O-doped Si₃Ge (P-4m2, 2.08% of Si sites substituted, 7.5×10²⁰ cm⁻³), ordered alloy, periodic array of neutral dopants, site beside 2 Si and 2 Ge, at the undoped r2SCAN lattice, site symmetry mm2, no spin-orbit coupling by LAK on r²SCAN geometries (remark: not checked against measurements) -> band velocity relative to the undoped band's (corrected for the array's band folding, conduction band, at the level that one electron per dopant would reach) 0.87, spectral weight kept by the unfolded band (conduction band, at the level that one electron per dopant would reach) 80 %, share of the band on O (conduction band, at the level that one electron per dopant would reach) 1.7 %, share of the band on the replaced atom before doping (conduction band, at the level that one electron per dopant would reach) 1.5 %
tellurium-doped 2H-WS₂ (P63/mmc) at a doping level of 7.7×10²⁰ atoms/cm³ (2.08% S-site substitution), bulk layered crystal, periodic array of neutral dopants, at the undoped r2SCAN+rVV10 lattice, no spin-orbit coupling by HSE06 on r²SCAN+rVV10 geometries (remark: not checked against measurements) -> band velocity relative to the undoped band's (corrected for the array's band folding, conduction band, at the level that one electron per dopant would reach) 1.02, spectral weight kept by the unfolded band (conduction band, at the level that one electron per dopant would reach) 97 %, share of the band on Te (conduction band, at the level that one electron per dopant would reach) 1.3 %, share of the band on the replaced atom before doping (conduction band, at the level that one electron per dopant would reach) 0.5 %
cubic SrTiO3 (Pm-3m) with Cl on 1.23% of the O sites (6.2×10²⁰ cm⁻³), periodic array of neutral dopants, at the undoped r2SCAN lattice, no spin-orbit coupling by r²SCAN (remark: not checked against measurements; forms that distort the whole host were lower) -> band velocity relative to the undoped band's (corrected for the array's band folding, at the Fermi surface) 0.99, spectral weight kept by the unfolded band (at the Fermi surface) 96 %, share of the band on Cl (at the Fermi surface) 0.1 %, share of the band on the replaced atom before doping (at the Fermi surface) 0.0 %
α-Ga2O3 (R-3c) with Hf on 1.56% of the Ga sites (6.5×10²⁰ cm⁻³), periodic array of neutral dopants, at the undoped r2SCAN lattice, no spin-orbit coupling by r²SCAN (remark: not checked against measurements) -> band velocity relative to the undoped band's (corrected for the array's band folding, at the Fermi surface) 0.99, spectral weight kept by the unfolded band (at the Fermi surface) 99 %, share of the band on Hf (at the Fermi surface) 0.3 %, share of the band on the replaced atom before doping (at the Fermi surface) 0.8 %
BN in the cubic F-43m structure with 3.12% of the B atoms replaced by Si (2.7×10²¹ cm⁻³), periodic array of neutral dopants, at the undoped r2SCAN lattice, no spin-orbit coupling by TASK on r²SCAN geometries (remark: not checked against measurements) -> band velocity relative to the undoped band's (corrected for the array's band folding, at the Fermi surface) 0.99, spectral weight kept by the unfolded band (at the Fermi surface) 94 %, share of the band on Si (at the Fermi surface) 9.8 %, share of the band on the replaced atom before doping (at the Fermi surface) 1.9 %
In2O3 (Ia-3) with P on 3.12% of the In sites (9.5×10²⁰ cm⁻³), periodic array of neutral dopants, site beside 6 O, at the undoped r2SCAN lattice, site symmetry 2, no spin-orbit coupling by r²SCAN (remark: not checked against measurements) -> band velocity relative to the undoped band's (corrected for the array's band folding, at the Fermi surface) 0.98, spectral weight kept by the unfolded band (at the Fermi surface) 89 %, share of the band on P (at the Fermi surface) 0.5 %, share of the band on the replaced atom before doping (at the Fermi surface) 1.7 %
InGaZnO4 (R3m) with B on 11.1% of the Ga sites (1.4×10²¹ cm⁻³), crystal with Ga and Zn in separate layers, periodic array of neutral dopants, at the undoped r2SCAN lattice, site symmetry m, no spin-orbit coupling by r²SCAN (remark: not checked against measurements; another form is close in energy, and other methods may prefer it) -> band velocity relative to the undoped band's (corrected for the array's band folding, conduction band, at the level that one electron per dopant would reach) 0.97, spectral weight kept by the unfolded band (conduction band, at the level that one electron per dopant would reach) 88 %, share of the band on B (conduction band, at the level that one electron per dopant would reach) 0.8 %, share of the band on the replaced atom before doping (conduction band, at the level that one electron per dopant would reach) 1.8 %
HfS2 (P-3m1) with Re on 11.1% of the Hf sites (1.7×10²¹ cm⁻³), bulk layered crystal, periodic array of neutral dopants, at the undoped r2SCAN+rVV10 lattice, no spin-orbit coupling by r²SCAN on r²SCAN+rVV10 geometries (remark: not checked against measurements) -> band velocity relative to the undoped band's (corrected for the array's band folding, conduction band, at the level that one electron per dopant would reach) 0.95, spectral weight kept by the unfolded band (conduction band, at the level that one electron per dopant would reach) 69 %, share of the band on Re (conduction band, at the level that one electron per dopant would reach) 25 %, share of the band on the replaced atom before doping (conduction band, at the level that one electron per dopant would reach) 8.2 %